{"compound": "SiHSiH* → 2 SiH* on Mo(321)", "method": "rev-vdW-DF2", "remark": "not checked against measurements", "reaction energy (each species adsorbed separately) [eV]": -0.26}